Simulation summary

According to r²SCAN, a Zn atom (bonded to 4 O; 2.71 Å from the defect) at an O vacancy holding two H (charge +2; as one H on metal and a hydroxyl; the missing O was bonded to 4 Zn; nearest metals Zn at 1.9 Å, Zn at 1.9 Å, Zn at 2.1 Å, Zn at 3.2 Å and Zn at 3.4 Å) in amorphous indium zinc oxide with an atomic In:Zn ratio of 1:3 (remark: not checked against measurements; a learned potential made the glass; without the cell's charged background, about 0.2 eV higher per unit of positive charge; with the core hole its sign may differ) has a ΔE_B(Zn 1s, initial state) with respect to the pristine-film Zn average of 0.07 eV and a defect-induced initial-state shift in the Zn 1s binding energy of the same atom of -0.04 eV.

At the r²SCAN level, a Zn atom (bonded to 4 O; 3.27 Å from the defect) at an O vacancy (charge 0; the missing O was bonded to 1 In and 2 Zn; nearest metals Zn at 1.6 Å, Zn at 1.6 Å, In at 1.9 Å, Zn at 3.3 Å and Zn at 3.4 Å) in amorphous indium zinc oxide with an atomic In:Zn ratio of 1:2 (remark: not checked against measurements; a learned potential made the glass; with the core hole its sign may differ) shows a ΔE_B(Zn 1s, initial state) with respect to the pristine-film Zn average of -0.01 eV and a defect-induced initial-state shift in the Zn 1s binding energy of the same atom of 0.05 eV.

According to r²SCAN, a Zn atom (bonded to 4 O; 3.72 Å from the defect) at interstitial H (charge +1; as a hydroxyl; nearest metals Ga at 2.4 Å, Zn at 2.5 Å, Ga at 2.7 Å, Zn at 2.8 Å and In at 2.9 Å) in a-In–Ga–Zn–O with cation ratio In:Ga:Zn = 1:1:2 (remark: not checked against measurements; a learned potential made the glass; without the cell's charged background, about 0.2 eV higher per unit of positive charge; with the core hole its sign may differ) has a ΔE_B(Zn 1s, initial state) with respect to the pristine-film Zn average of 0.14 eV and a defect-induced initial-state shift in the Zn 1s binding energy of the same atom of 0.19 eV.

According to r²SCAN, a Zn atom (bonded to 4 O; 2.88 Å from the defect) at interstitial H (charge -1; as a hydroxyl; nearest metals Zn at 2.3 Å, Zn at 2.3 Å, Zn at 2.4 Å, Zn at 2.6 Å and Zn at 2.9 Å) in amorphous gallium zinc oxide with an atomic Ga:Zn ratio of 1:5 (remark: not checked against measurements; a learned potential made the glass; it may ionize in a larger cell; metals trap two of the electrons, and in HSE06 such forms are almost never as stable as charge +1; includes a lasting rearrangement of the glass; without the cell's charged background, about 0.2 eV higher per unit of positive charge; with the core hole its sign may differ) has a ΔE_B(Zn 1s, initial state) with respect to the pristine-film Zn average of -0.15 eV and a defect-induced initial-state shift in the Zn 1s binding energy of the same atom of 0.29 eV.

At the r²SCAN level, a Zn atom (bonded to 4 O; 2.32 Å from the defect) at two interstitial H from a split H2 (charge 0; as one H on metal and a hydroxyl; the metals nearest to either H are Zn at 1.7 Å, Zn at 1.7 Å, Zn at 2.3 Å, Ga at 2.4 Å and Ga at 2.6 Å) in low-density amorphous structure of InGaZnO4 at 5.53 grams per cubic centimetre (remark: not checked against measurements; a learned potential made the glass; with the core hole its sign may differ) shows a ΔE_B(Zn 1s, initial state) with respect to the pristine-film Zn average of 0.13 eV and a defect-induced initial-state shift in the Zn 1s binding energy of the same atom of 0.50 eV.

According to r²SCAN, a Zn atom (bonded to 5 O; 3.44 Å from the defect) at interstitial H (charge -1; as H on metal; nearest metals Zn at 1.6 Å, In at 2.2 Å, Zn at 2.6 Å, Ga at 2.7 Å and Ga at 3.1 Å) in a-In–Ga–Zn–O with cation ratio In:Ga:Zn = 1:3:6 (remark: not checked against measurements; a learned potential made the glass; usually not the lowest form at this charge; includes a lasting rearrangement of the glass; without the cell's charged background, about 0.2 eV higher per unit of positive charge; with the core hole its sign may differ) has a ΔE_B(Zn 1s, initial state) with respect to the pristine-film Zn average of -0.12 eV and a defect-induced initial-state shift in the Zn 1s binding energy of the same atom of -0.02 eV.